zinc-blende GaP (space group F-43m), Si on Ga's site next to Zn on Ga's site, charge 0, Cs symmetry by HSE06 at r²SCAN's lattice => average Si–P bond length (4 bonds of the defect Si, 64-site supercell, single k-point) 2.280 Å